## anatase TiO2 [I41/amd], Co on Ti's site, net spin 3 μB at charge 0 and 4 μB at charge -1, in a metastable form at charge 0
HISS results
remark: the same atoms are lower as another defect; the host also self-traps holes; such values missed their lab check
E_opt (vertical), hole photoionization to the valence band from charge 0: 2.22 eV

## amorphous In-Ga-Zn oxide (In:Ga:Zn = 1:2:1), In atom (bonded to 6 O; 2.66 Å from the defect) at interstitial H (charge -1; as a hydroxyl; nearest metals Zn at 2.3 Å, Ga at 2.6 Å, In at 2.7 Å, In at 2.7 Å and In at 2.8 Å)
LAK on r2SCAN geometries results
remark: such values missed their lab check, which had only other elements; a learned potential made the glass; metals trap two of the electrons, and in HSE06 such forms are almost never as stable as charge +1; includes a lasting rearrangement of the glass
C_Q (e²qQ/h) of ¹¹⁵In: -265 MHz

## zirconium diboride [P6/mmm], K diffusing by the vacancy mechanism, on Zr's site, paired with a vacancy of Zr
optB86b-vdW on r2SCAN geometries results
remark: the same calculation in r2SCAN missed its lab check; may not be converged with the cell's size
Q at fixed vacancy concentration: 5.26 eV

## 2H-MoTe2 (P63/mmc) with I on 6.25% of the Te sites (1.6×10²¹ cm⁻³), bulk layered crystal, periodic array of neutral dopants, at the undoped r2SCAN+rVV10 lattice, site symmetry 3m, no spin-orbit coupling
LAK on r2SCAN+rVV10 geometries results
remark: not checked against measurements; another form is close in energy, and other methods may prefer it; its carriers are neither clearly free nor bound
calculated ⟨E⟩ − Ev of the impurity band in the bandgap: 0.79 eV
calculated E_min − E_VBM for the impurity band in the gap: 0.46 eV
calculated E_top − E_VBM for the impurity band in the gap: 1.30 eV
in-gap impurity band filling: 47 %
I-projected weight of the in-gap impurity band: 3 %
combined contribution of the sites adjacent to the I dopant to the in-gap defect band: 66 %

## wurtzite aluminum nitride, substitutional Sc impurity at the Al site neighboring the N vacancy, charge +2, spin 1/2, about Cs symmetry, nucleus: Al with 4 N at 1.86 to 1.91 Å, 6.17 Å from the atom with the most spin, mean of 2 alike
DFT-HSE06 results
remark: the isotropic part lacks core polarization
principal ²⁷Al hyperfine coupling of smallest magnitude: 5.12 MHz
intermediate-magnitude principal value of the ²⁷Al hyperfine tensor: 5.18 MHz
largest-magnitude principal component of A(²⁷Al): 6.90 MHz

## substitutional Mn on the Ru site of the Σ9(221)[11̄0] symmetric tilt grain boundary in CsCl-type RuAl, 1.25 solute atoms per nm²
DFT-PBEsol results
remark: not checked against measurements
segregation energy at the most favourable site relative to the corresponding bulk RuAl site, negative if bound: -0.30 eV

## interstitially incorporated H close to where an amorphous Al₂O₃ film meets a single layer of WSe₂, 0.4 Å into the monolayer WSe2 from interface 2, bonded to 1 O at charge +1, bonded to 1 Al at charge -1, Fermi level at the VBM of monolayer WSe2, against H2 molecules
HISS results
remark: one site in one model; its depth differs with its charge; not checked against measurements
ΔEf, charge state +1: -0.63 eV

## a-Ga₂O₃, O atom (of those within 4 Å) whose 1s level changes most at an O vacancy (charge +2)
LAK with a full core hole on r2SCAN geometries results
remark: such values missed their lab check; a learned potential made the glass; some sites aren't minima in HSE06; some sites include a lasting rearrangement of the glass
O K-edge onset (σ = 0.25 Mb, 1 eV broadening, calibrated to expt. ZnO peak, avg. of 39 sites): 532.53 eV
39-site minimum of the O K-shell photoabsorption threshold Eth (0.25 Mb crossing, 1 eV smearing, calibrated to the experimental ZnO peak position): 530.34 eV
highest O K-edge XAS onset energy among 39 sites (at a cross section of 0.25 Mb, broadened by 1 eV, aligned to the experimental ZnO peak): 533.39 eV
1σ dispersion in the onset position of the oxygen K absorption edge over 39 sites: 0.56 eV
mean O K-edge NEXAFS onset of the 34 sites having 3 Ga as bonded neighbours (threshold of 0.25 Mb, spectra broadened by 1 eV and calibrated to the experimental peak of ZnO): 532.65 eV
mean O K-edge NEXAFS onset of the 3 sites having 4 Ga as bonded neighbours (threshold of 0.25 Mb, spectra broadened by 1 eV and calibrated to the experimental peak of ZnO): 532.25 eV

## 4H-SiC [P63mc], Re on Si's site, 4H polytype, charge +2, spin 1/2, on the quasi-cubic site of Si, about C1 symmetry, nucleus: Re with 4 C at 1.94 to 1.95 Å, part of the defect and with the most spin
DFT-HSE06 results
spin-up minus spin-down electron count in the atom's Voronoi cell: 0.705 electrons
PAW-sphere s spin population of the atom: 0.009 electrons
p-projected spin magnetization within the atom's PAW sphere: -0.001 electrons
d-projected spin magnetization within the atom's PAW sphere: 0.714 electrons

## MgO₂Zn [Pmc2₁], substitutional Ir impurity at the Mg site, an ordered alloy, with the pure elements as reservoirs
rev-vdW-DF2 with HSE06 band edges results
remark: not checked against measurements
defect formation energy with EF halfway between the VBM and CBM: 7.57 eV
preferred defect charge q with the electron chemical potential at mid-gap: 1 e

## adsorbate-free Mo (110) facet, surface Mo atom (bonded to H and 10 Mo; level with the adsorbate-free surface's top heavy atom; one of 4 alike) beside reacted SiH3(NMe2) (split into C2H6NSi (on Mo) and 3 × H (on Mo)), coverage 0.89 per nm²
PBEsol ΔSCF on r2SCAN+rVV10 geometries results
remark: its lab check passed, but had no case like this; other products may be lower
Mo 3d5/2 binding energy (referenced to the Fermi level, calibrated to one measured line): 227.70 eV
Mo 3d5/2 CLS relative to the substrate component: -0.19 eV

## Mg_Ga substituent at a Ga dangling-bond site with three N back-bonds near the Si₃N₄/polar-GaN interfaces, 0.6 Å into the GaN from interface 1, the Ga face, (0001), of GaN against Si3N4
HISS results
remark: one site in one model; shallow levels aren't counted
stable charge from the valence band maximum to the conduction band minimum of GaN: 0.00 e

## cyclo[CCH(O)CH₂CH₂CCHCH₂CH₂]* + O* → cyclo[CCCH₂CH₂CCH(O)CH₂CH₂]* + OH* on Ir(100)
harmonic transition-state theory on rev-vdW-DF2 results
remark: this method missed its lab check on barriers
log10 of the site-normalized forward rate constant in s⁻¹ at unit coverages, 200 °C: 2.1
log10 of the site-normalized forward rate constant in s⁻¹ at unit coverages, 300 °C: 4.0
log10 of the site-normalized forward rate constant in s⁻¹ at unit coverages, 400 °C: 5.3
300 °C reverse rate constant per site at unit coverages, log10(k/s⁻¹): -0.3

## CuAu-I ordered As₂GaIn, substitutional Ta impurity at the Ga site, an ordered alloy, in its lowest form at each charge
DFT-r2SCAN results
remark: not checked against measurements
relaxation volume of the defect with charge +2, electron chemical potential at the VBM: 12.3 Å³
relaxation volume at charge +2, Fermi level at the bottom of the conduction band: 43.0 Å³
change in formation energy per unit tensile biaxial strain in the (001) plane for charge state +2 with the Fermi level at the valence band maximum: -126 meV/%
strain derivative of the defect formation energy, dE_f/dε, for uniaxial tensile stress along [100] (tetragonal cell axes), q = +2, EF at the VBM: -62 meV/%

## rhombohedral LaAlO3 [R-3c], Hf on Al's site next to Sr on La's site, in its lowest form at each charge
DFT-HSE06 results
remark: rough, as the host's stress is far from linear; the supercell may bias an open shell's anisotropy; not checked against measurements
shift of the defect formation energy on -1.5% hydrostatic volume change, q = +2, Fermi level pinned at the valence band maximum: 335 meV
shift of the defect formation energy on +1.5% hydrostatic volume change, q = +2, Fermi level pinned at the valence band maximum: -326 meV
change in defect formation energy at +2% biaxial strain in the (001) plane for charge state +2, with the Fermi level at the VBM: -616 meV
strain-induced shift in formation energy for the lowest-energy defect orientation, uniaxial stress along [100], +1% strain, q = +2, EF = E_VBM: -43 meV

## gaseous GaMe2Br, name: bromodimethylgallium
binary-encounter-Bethe (BEB) theory on G0W0 levels//ωB97X-D3(BJ) results
remark: not checked against measurements
total ionisation cross section σ_ion for 10 eV electrons: 0.0158 Å²
total ionisation cross section σ_ion for 12 eV electrons: 0.784 Å²
total ionisation cross section σ_ion for 15 eV electrons: 2.50 Å²
total ionisation cross section σ_ion for 20 eV electrons: 5.89 Å²
total ionisation cross section σ_ion for 30 eV electrons: 10.2 Å²
total ionisation cross section σ_ion for 50 eV electrons: 13.4 Å²